First-principles data

Calculations on Nb4 Ru5 Zr1 (P4/mmm) with r2SCAN yield a Zr 4d orbital occupancy per atom of 2.9, a band center ε_4d − E_F of occupied Zr states of -3.26 eV, a Nb 4d orbital occupancy per atom of 4.0, a band center ε_4d − E_F of occupied Nb states of -3.41 eV, a Ru 4d orbital occupancy per atom of 7.3 and a band center ε_4d − E_F of occupied Ru states of -3.39 eV.